1. boundary diffusion of Al along the Σ13 (431)[1̄11] symmetric tilt GB in body-centered cubic Mo: DFT (r2SCAN) (remark: this method missed its lab check) diffusion barrier of the Al_MoV_Mo pair along [1̄11] 1.01 eV, diffusion barrier of the Al_MoV_Mo pair along [25̄7] 1.32 eV, E_m^[1̄11] (Al interstitial/interstitialcy) 0.90 eV, E_m^[25̄7] (Al interstitial/interstitialcy) 1.65 eV
2. rhombohedral AlLaO₃, N incorporated on the O sublattice (N_O), net spin 0 μB at charge +3 and 1 μB at charge +2, in a metastable form at charge +2: hybrid DFT (HSE06) (remark: it has rearranged away from the named sites; one charge is never the lowest (negative U); from an extrapolated curve; such barriers missed their lab check, and real ones can be far lower) ΔE_b for electron capture, q = +3 (classical, from potential energy curves along the configuration coordinate) 0.01 eV, activation barrier for capture of an electron at charge +3, Marcus model 0.01 eV, ΔE_b for h⁺ capture (Marcus), initial charge state +2 1.83 eV